Computed values

rev-vdW-DF2 gives TaWSe4 (space group P-6m2) (+1.5% biaxial strain in the (0001) plane) an out-of-plane strain ε_⊥ for the (0001) orientation of -0.558 %.
GGA-PBE gives La₂ScAlO₆ (space group R3̄) (+1.6% isotropic strain within the (0001) plane) an out-of-plane strain ε_⊥ for the (0001) orientation of -0.971 %.
r²SCAN gives Sc4Al3N7 (space group R-3m) (+1% biaxial strain in the (0001) plane) an out-of-plane strain ε_⊥ for the (0001) orientation of -0.339 %.
GGA-PBEsol gives Hf2MoCN2 (space group P3m1) (-1.5% biaxial strain in the (0001) plane) an out-of-plane strain ε_⊥ for the (0001) orientation of 1.372 %.
GGA-PBE predicts that w-boron nitride (-1.5% isotropic strain within the (0001) plane) has an out-of-plane strain ε_⊥ for the (0001) orientation of 0.175 %.
GGA-PBEsol gives ScBi₂FeO₆ (space group R3) (+1.5% isotropic strain within the (0001) plane) (remark: not the ground state) an out-of-plane strain ε_⊥ for the (0001) orientation of -1.170 %.
GGA-PBE gives Ga₂Al₃P₃As₂ (space group R3m) (-1.5% isotropic strain within the (0001) plane) an out-of-plane strain ε_⊥ for the (0001) orientation of 0.726 %.
GGA-PBEsol predicts that SnGe₂Se₃ (space group P3̄m1) (+2% isotropic strain within the (0001) plane) has an out-of-plane strain ε_⊥ for the (0001) orientation of -1.829 %.
PBE+D3(BJ) predicts that SbVSe₄ (space group P6̄m2) (-2% isotropic strain within the (0001) plane) has an out-of-plane strain ε_⊥ for the (0001) orientation of 1.345 %.
GGA-PBEsol gives Li₂TaNbO₆ (space group R3̄) (+2.4% isotropic strain within the (0001) plane) an out-of-plane strain ε_⊥ for the (0001) orientation of -1.679 %.
DFT-LDA predicts that GeSc2TiO6 (space group R3) (-1% biaxial strain in the (0001) plane) has an out-of-plane strain ε_⊥ for the (0001) orientation of 1.386 %.
GGA-PBE predicts that TiCo₆Ge₃Si₃ (space group P3m1) (-2% isotropic strain within the (0001) plane) has an out-of-plane strain ε_⊥ for the (0001) orientation of 1.126 %.
GGA-PBEsol predicts that Sn₂GeSeTe₂ (space group P3̄m1) (+1.6% isotropic strain within the (0001) plane) has an out-of-plane strain ε_⊥ for the (0001) orientation of -2.139 %.
PBE+D3(BJ) gives Sn₂S₃Se (space group P3m1) (+1.5% isotropic strain within the (0001) plane) an out-of-plane strain ε_⊥ for the (0001) orientation of -1.320 %.
GGA-PBEsol predicts that HfSiO₄ (hafnium orthosilicate) (space group P6̄m2) (-3% isotropic strain within the (0001) plane) has an out-of-plane strain ε_⊥ for the (0001) orientation of 3.617 %.
GGA-PBEsol predicts that AlBN₂ (space group P3m1) (-2.4% isotropic strain within the (0001) plane) has an out-of-plane strain ε_⊥ for the (0001) orientation of 0.836 %.
GGA-PBE predicts that Nb3Te4 (space group P63/m) (+1% biaxial strain in the (0001) plane) has an out-of-plane strain ε_⊥ for the (0001) orientation of -0.742 %.
GGA-PBE predicts that Cs3Sb2I9 (space group P-3m1) (+2.4% biaxial strain in the (0001) plane) has an out-of-plane strain ε_⊥ for the (0001) orientation of -1.738 %.
PBE+D3(BJ) gives ZrTiS₄ (space group P3̄m1) (-1.2% isotropic strain within the (0001) plane) an out-of-plane strain ε_⊥ for the (0001) orientation of 0.408 %.
GGA-PBE gives ZnCdHfGeO₆ (space group R3) (+0.75% isotropic strain within the (0001) plane) an out-of-plane strain ε_⊥ for the (0001) orientation of -0.734 %.
GGA-PBEsol predicts that AgCuAl₃ (space group P3m1) (-0.8% isotropic strain within the (0001) plane) has an out-of-plane strain ε_⊥ for the (0001) orientation of 0.654 %.
r2SCAN+D3(BJ) predicts that WZrS3Se (space group P3m1) (-2.4% biaxial strain in the (0001) plane) has an out-of-plane strain ε_⊥ for the (0001) orientation of 0.825 %.
GGA-PBE gives Zr₄CdAlC₂ (space group P6̄m2) (+1.5% isotropic strain within the (0001) plane) an out-of-plane strain ε_⊥ for the (0001) orientation of -0.791 %.
GGA-PBEsol predicts that GaAlO₃ (space group R32) (+1% isotropic strain within the (0001) plane) has an out-of-plane strain ε_⊥ for the (0001) orientation of -0.629 %.